DFT results

According to a mean-field microkinetic model on r2SCAN+rVV10//rev-vdW-DF2 (worse than guessing on published processes), CoSi$_{2}$ growth by thermal ALD from cobalt acetylacetonate, Co(acac)2, and then SiH$_{3}$N(CH$_{3}$)$_{2}$ on silicon-terminated CoSi$_{2}$(111) (doses: 10 Pa for 2 s then 100 Pa for 10 s, with 5 s purges, acac: acetylacetonate) (remark: this model missed its lab check; growth from the precursor alone may be false; the model has no sink for the precursor's carbon, so any that stays limits growth; the precursor may be bound too weakly, as this method favours another spin; saturation is unsure, as dense layers rebuild the surface; no growth of CoSi2, with solid SiO2 favoured; that may be false, as this functional puts deposition too far uphill; not yet steady) has a net Co growth per cycle (300 °C) of 0.0052 atoms/nm² and a net Si growth per cycle (300 °C) of 0.010 atoms/nm².